DFT results

A film, in (100) orientation, of Rb2NiSb2 (rubidium nickel antimonide) (film thickness ~7 Å, plane indexed on the ordered lattice, Bi replacing the outermost Sb atoms) was studied in DFT-LDA, where its ionization potential equals 2.69 eV.
Within PBEsol+DMFT, rhombohedral Ir2Co5 intermetallic in R-3m is found to have a largest screened d-shell local moment in the paramagnetic phase of 0.795 Bohr magnetons, a largest instantaneous d-shell magnetic moment of 1.632 Bohr magnetons and a mass enhancement factor of 1.955.
S substituting for O (site 2 of 4) in Ba4Ti3O10 in Fmm2 (1 in 20) was studied in HSE06 hybrid DFT (remark: doubtful: it includes the strain energy of another functional's geometry), where its substitution energy equals 1.68 eV.
Within r2SCAN meta-GGA, monoclinic MgSnZn2O4 (magnesium tin zinc oxide) in Cm is found to have a V/N of 13.0 Å³/atom.